DFT results

* bare Cu(111), reaction C5H9O2* → C4H9* + CO2 at a full inhibitor layer of pivalic acid (bound by tBuCOOH → C5H9O2* + ½ H2; 3.4 per nm²), 1.48 nm² cell: transition-state theory on optB88-vdW//r2SCAN+rVV10 (remark: r2SCAN+rVV10 missed its lab check on layers' densities and losses; with estimated vibrations) Arrhenius activation energy of the forward reaction (250 °C) 2.76 eV, log10 of the rate constant of the forward reaction in s⁻¹ (250 °C) -13.5
* bare Ru(0001), reaction HfCp2Me2 → C12H15Hf* + H* (by C-H scission; HfCp2Me2 = bis(cyclopentadienyl)dimethylhafnium) at a full inhibitor layer of acetylacetone (enol) (bound by Hacac → C5H7O2* + ½ H2; 2.5 per nm²), less one molecule per cell,, 1.57 nm² cell: optB88-vdW//r2SCAN+rVV10 (remark: not checked against measurements) transition-state energy (relative to the separated reactants) -0.11 eV, activation barrier (from the adsorbed state) 1.01 eV, shift of the transition-state energy by the inhibitor (inhibited less uninhibited surface, each at its best site) 0.85 eV, reaction energy (from the separated reactants to the adsorbed products) -0.81 eV
* a-HfO2 surface covered with fluorine at 6.7 atoms/nm², tetrakis(dimethylamido)hafnium adsorbed, 1.19 nm² cell, gas at 10 Pa: transition-state theory on rev-vdW-DF2//r2SCAN+rVV10 (remark: not checked against measurements; one patch of a glass that a learned potential made; the slab has a lower form) log10 of the equilibrium fractional coverage by the intact molecule, ignoring reactions (250 °C) 0.0
* amorphous WO3 with an OH density of 4.1 nm⁻², as a model of native W oxide, tricarbonyl(1,3-cyclohexadiene)ruthenium adsorbed, 1.46 nm² cell: rev-vdW-DF2//r2SCAN+rVV10 (remark: not checked against measurements; one patch of a glass that a learned potential made) molecular adsorption energy (negative if bound) -0.64 eV